First-principles data

Cl₆K₃Sc in R3̄, +0.8% [0001] uniaxial strain | DFT (PBEsol) | strain energy per atom 0.102 meV per atom | axial stress under uniaxial loading (tensile positive) 0.136 GPa
Cd₄HgSSe₄ in R3m, under biaxial strain of +0.8% in the (0001) plane | PET-MAD-S 1.6 (machine-learned potential) | strain energy per atom 0.930 meV per atom | average in-plane normal stress (+ tensile, − compressive) 0.656 GPa